DFT results

first transition state in the aqueous cleavage of the Ge-Ge bond of Ge(GeH3)2(OH)-GeH3 (a cluster model of germanium) by water (helped by NH3), 3 further explicit waters, etchant at 1 mol/L, associative path; at this point: Ge-O forms and H transfer by B3LYP-D4/C-PCM -> Ge-Ge bond distance (bond to the leaving group) 2.442 angstrom, magnitude of the imaginary vibrational frequency 188 1/cm, r(Ge–O, forming) 2.559 angstrom, ∠(incoming group···central atom–leaving group) 81 °
second transition state in the aqueous oxidation of the Ge-Ge bond of Ge(GeH3)(OH)2-GeH3 (a cluster model of germanium) by peracetic acid, 3 further explicit waters, etchant at 1 mol/L, multistep oxidation; at this point: 2 Ge-O bonds form, Ge-Ge breaks and O-O breaks by B3LYP-D4/C-PCM -> Ge-Ge bond distance (bond to the leaving group) 2.574 angstrom, magnitude of the imaginary vibrational frequency 490 1/cm, r(Ge–O, forming) 3.230 angstrom, ∠(incoming group···central atom–leaving group) 90 °
second transition state in the aqueous oxidation of the Ge-Ge bond of Ge(GeH3)(OH)F-GeH3 (a cluster model of germanium) by H2O2, 3 further explicit waters, etchant at 1 mol/L, multistep oxidation; at this point: Ge-O forms, Ge-Ge breaks and O-O breaks by B3LYP-D4/C-PCM -> Ge-Ge bond distance (bond to the leaving group) 2.547 angstrom, magnitude of the imaginary vibrational frequency 488 1/cm
the transition state in the aqueous oxidation of the Ge-Ge bond of Ge(GeH3)(OH)2-GeH3 (a cluster model of germanium) by Br2, 3 further explicit waters, etchant at 1 mol/L, one-step oxidation; at this point: 2 Ge-Br bonds form, Ge-Ge breaks and Br-Br breaks by B3LYP-D4/C-PCM -> Ge-Ge bond distance (bond to the leaving group) 2.639 angstrom, magnitude of the imaginary vibrational frequency 121 1/cm, r(Ge–Br, forming) 3.033 angstrom, ∠(incoming group···central atom–leaving group) 63 °
second transition state in the aqueous oxidation of the Ge-Ge bond of Ge(GeH3)(OH)F-GeH3 (a cluster model of germanium) by peracetic acid, 3 further explicit waters, etchant at 1 mol/L, multistep oxidation; at this point: Ge-O forms, Ge-Ge breaks, O-O breaks and H transfer by B3LYP-D4/C-PCM -> Ge-Ge bond distance (bond to the leaving group) 2.562 angstrom, magnitude of the imaginary vibrational frequency 490 1/cm
second transition state in the aqueous cleavage of the Ge-Ge bond of Ge(OH)-Ge at a corner of a ten-atom cage cut from germanium and capped with H, as on a (111) face (a cluster model of germanium) by OH⁻, 3 further explicit waters, etchant at 1 mol/L, direct path with no adduct; at this point: H transfer by B3LYP-D4/C-PCM -> Ge-Ge bond distance (bond to the leaving group) 4.142 angstrom, magnitude of the imaginary vibrational frequency 1332 1/cm
intermediate in the aqueous cleavage of the Ge-Ge bond of GeH3-GeH3 (a cluster model of germanium) by water (helped by NH3), 3 further explicit waters, etchant at 1 mol/L, direct path with no adduct; at this point: with the bond broken and a new group on the center by B3LYP-D4/C-PCM -> Ge-Ge bond distance (bond to the leaving group) 4.501 angstrom, length of the new Ge-O bond 1.832 angstrom, angle of the new bond relative to the bond to the leaving group 41 °
the third intermediate in the aqueous cleavage of the Ge-Ge bond of Ge(OH)F2-GeH3 (a cluster model of germanium) by HF2⁻, 3 further explicit waters, etchant at 1 mol/L, associative path; at this point: with the bond broken and a new group on the center by B3LYP-D4/C-PCM -> Ge-Ge bond distance (bond to the leaving group) 4.815 angstrom
transition state in the aqueous oxidation of the Ge-Ge bond of Ge(GeH3)2(OH)-GeH3 (a cluster model of germanium) by ClO⁻, 3 further explicit waters, etchant at 1 mol/L, one-step oxidation; at this point: 2 Ge-O bonds form, Ge-Ge breaks and O-Cl breaks by B3LYP-D4/C-PCM -> Ge-Ge bond distance (bond to the leaving group) 2.553 angstrom, magnitude of the imaginary vibrational frequency 260 1/cm, r(Ge–O, forming) 2.025 angstrom, ∠(incoming group···central atom–leaving group) 68 °